Computed values

At the transition-state theory on HSE06-D3(BJ)//r²SCAN+rVV10 level, the etch step (*O)Si(OH)3 + H2O(g) → *OH + Si(OH)4(g) (H2O breaking the last Si-O back bond; once the site has reacted with 2 H2O) on amorphous Si$_2$N$_2$O terminated with 1.7 NH$_2$, 3.4 OH and 3.4 NH groups per nm² (initial d(Si-O) = 1.62, 1.62, 1.63, 1.63 Å at the reacting Si, 1.62 Å bond broken, cell area 1.18 nm²) (remark: r2SCAN+rVV10 missed its lab check on barriers; its edge-sharing tetrahedra may be unusually reactive; one patch of a glass that a learned potential made; one site of one small amorphous model; the surface is metastable, as it has a lower form) shows a log10 of the rate of crossing the barrier in s⁻¹ (from the gas at 1 Torr, per free site, 25 °C) of -16.2, a log10 of the rate of crossing the barrier in s⁻¹ (from the gas at 1 Torr, per free site, 250 °C) of -8.7, a log10 of the rate of crossing the barrier in s⁻¹ (from the gas at 1 Torr, per free site, 600 °C) of -4.6, a log10 of the rate constant of crossing the barrier in s⁻¹ (from the adsorbed state, 25 °C) of -13.6, a log10 of the rate constant of crossing the barrier in s⁻¹ (from the adsorbed state, 250 °C) of -2.7 and a log10 of the rate constant of crossing the barrier in s⁻¹ (from the adsorbed state, 600 °C) of 3.1. At the r²SCAN+rVV10 with HSE06 band edges + a hydrogenic model with r²SCAN's band mass level, Ge replacing Sb (GeSb) in monoclinic BiSbTe$_3$ (space group P2/m, No. 10) (ordered phase of the alloy, optimal growth conditions for incorporation, chemical potentials of -0.26 eV (Ge) and -0.33 eV (Sb) relative to their elemental references) (remark: an unsure finite-size correction; not checked against measurements) shows a formation energy with Fermi level at valence band top (charge 0) of 0.42 eV. According to r²SCAN+rVV10//rev-vdW-DF2, MoF5 adsorbed on Si-terminated tetragonal MoSi2(112) precovered with 6.5 CH3 per nm² (1.24 nm² cell) (remark: the layer has a lower arrangement that the search missed; may include a further rebuilding of the surface; a rough estimate, and no saddle) has an energy to press the molecule through the layer, relative to the gas of -0.18 eV. According to LAK on r²SCAN geometries, a Zn atom (bonded to 4 O; to 5 O without the defect; 2.56 Å from the defect) at an O vacancy holding two H (charge 0; as two H on metals; the missing O was bonded to 2 In and 2 Zn; nearest metals Zn at 1.8 Å, In at 2.2 Å, In at 2.4 Å, Zn at 2.6 Å and Ga at 3.3 Å) in amorphous mixed oxide of indium, gallium and zinc in the atomic proportions 1:1:2 (remark: such values missed their lab check; a learned potential made the glass) has a quadrupole coupling C_Q of ⁶⁷Zn of 20.2 MHz. According to r²SCAN on r²SCAN+rVV10 geometries, an O atom (in C4CrO4; bonded to C, and to Ir of the surface) of reacted Cr(CO)6 (split into C4CrO4 (on Ir), CO2 (with O from the slab, with no bond to the surface) and CO (on Ir)) on Ir(111) surface with a 1/4 ML (2×2) oxygen overlayer in fcc hollow sites (adsorbed at an areal density of 0.98/nm²) (remark: other products may be lower) has a Bader charge of O (ground state) of -1.13 e, a Bader charge of O (with the core hole, counting its charge) of -0.74 e and an adsorbate's gain of Bader electrons with the core hole (which overstates the charge transfer) of 0.81. At the HISS level, Sc on Sn's site in rutile SnO2 (space group P42/mnm) (net spin 2 μB at charge +1 and 1 μB at charge 0) shows a mass-weighted displacement ΔQ between the charge states (+1/0) of 3.32 amu^½ Å and a largest displacement of an atom between the charge states (+1/0) of 0.19 Å. At the r²SCAN+rVV10 on r²SCAN geometries level, one impact of a neutral 35 eV Ar atom on free monolayer of h-BN (incident along the normal, aimed at a point 0.1 Å from the middle of the widest gap between the top atoms, on a line that passes 1.35 Å from N at the top and 1.38 Å from B at the top, slab at 0 K, at the moment of the greatest force on the projectile) (remark: not checked against measurements; one trajectory, not a mean) shows a potential energy (relative to the slab at rest and the projectile far away) of 16.18 eV. According to DD-PBE0 on HSE06 geometries, a vacancy–Mg defect pair (VC–MgC) in cubic carbon (C) (space group Fd-3m, No. 227) (charge -3, spin 1/2, about Ci symmetry, nucleus: C with 4 C at 1.53 to 1.55 Å, 4.45 Å from the atom with the most spin, mean of 2 alike) has an isotropic ¹³C hyperfine coupling a of 8.97 MHz, an axial ¹³C hyperfine coupling b (A∥ = a + 2b) of 1.41 MHz and a net spin on the atom (in its Voronoi cell) of 0.010 electrons. According to PBEsol ΔSCF on r²SCAN+rVV10 geometries, a Cl atom (bonded to Si; accepting 2 H bonds from O) of intact adsorbed SiH3Cl on non-crystalline HfO$_2$ carrying 6.7 OH per nm² of surface (adsorbed at an areal density of 0.84/nm²) (remark: not checked against measurements; one small patch, and a learned potential made the glass; at best metastable, as a reacted form is lower) has a core-level Cl 2p3/2 binding-energy shift (relative to Cl bonded to Si in gaseous SiH3Cl) of -3.49 eV. At the HSE06 + transition-state theory with a kT/h prefactor level, a Ge3≡Ge• dangling bond near the GeO$_2$/Ge(001) interface (1.5 Å into the Ge from interface 2, total charge -1, reaction: Ge-H → bare Ge + H in a nearby bond) (remark: one path at one site in one model; the bonds that change differ from those named; the products have a lower arrangement; not checked against measurements) shows a log10 of the zero-point-corrected reverse rate per second (at 125 °C) of 10.7 and a log10 of the zero-point-corrected reverse rate per second (at 400 °C) of 11.8. According to HSE06 hybrid DFT, an In–Fe defect pair (InGa–FeGa) in gallium mononitride (GaN) (charge +1, spin 2, about Cs symmetry, nucleus: Ga with 4 N at 1.93 to 1.96 Å, 3.22 Å from the atom with the most spin, mean of 2 alike) (remark: the isotropic part lacks core polarization) has an isotropic ⁶⁹Ga hyperfine coupling a of 11.7 MHz and an axial ⁶⁹Ga hyperfine coupling b (A∥ = a + 2b) of 1.41 MHz. According to DFT (PBEsol), layered hexagonal (held flat) AlN with O on 6.25% of the anion sites and compensating vacancies on 2.08% of the cation sites (clamped to the wurtzite phase's (0001) plane at +2% biaxial strain, Al47N45O3 cell) (remark: not checked against measurements) has an energy relative to the wurtzite film of 227.7 meV per formula unit. At the r²SCAN+rVV10 level, a gain peak (mostly the antisymmetric N-C stretch of CH3 bonded to N) in the infrared difference spectrum (after less before, reacting groups only, field normal to the surface, 20 cm-1 line width) of the step Zn-O-H* + Hf(NMe2)4 → Zn-O-Hf(NMe2)3* + HNMe2 (earlier: ZnMe2 binds at O-H and loses Me as CH4, then H2O replaces the grafted group's Me with OH, releasing CH4) on α-cristobalite SiO$_2$(101) surface with 4.9 single silanol groups per nm² (slab model with a cell area of 1.6 nm²) (remark: such values missed their lab check in r2SCAN+rVV10; the product may have lower forms) shows a harmonic wavenumber of 1178 cm-1. At the detailed balance with unit sticking on optB88-vdW//rev-vdW-DF2 level, SiH$_3$N(CH$_3$)$_2$/NiSi(010) (Ni/Si-terminated, axis convention b < a < c) (remark: the same calculation in rev-vdW-DF2 missed its lab check on binding energies; some starts fell apart, so it may be short-lived) shows a log10 of the desorption rate constant in s⁻¹ (200 °C) of 2.8, a log10 of the desorption rate constant in s⁻¹ (300 °C) of 5.6 and a log10 of the desorption rate constant in s⁻¹ (400 °C) of 7.6. At the HSE06 hybrid DFT level, an O atom in an interstitial position near the boundary between monoclinic HfO$_2$(001) and amorphous SiO$_2$ (6.3 Å into the monoclinic HfO2 from interface 1, bonded to 3 Hf + 1 O at charge +2, bonded to 3 Hf at charge -2, Fermi level at the VBM of monoclinic HfO2, against O2 molecules) (remark: one site in one model; not checked against measurements) shows a formation energy (charge +2) of -1.10 eV, a formation energy (charge +1) of 0.66 eV, a formation energy (charge 0) of 1.80 eV and a formation energy (charge -1) of 4.40 eV. At the r²SCAN ΔSCF level, an In atom (with a share of the trapped electrons; neighbours O at 2.14, 2.18, 2.19, 2.19 and 2.38 Å; nearest metal In at 2.79 Å; 2.05 Å from the defect) at an O vacancy (charge 0; the missing O was bonded to 4 In; nearest metals In at 2.0 Å, In at 2.1 Å, In at 2.5 Å, In at 2.7 Å and Ga at 3.4 Å) in amorphous In-Ga-Zn oxide (In:Ga:Zn = 4:1:1) (remark: not checked against measurements; a learned potential made the glass) shows a core-level In 3d binding-energy shift (relative to its element's mean in the defect-free film) of -0.21 eV.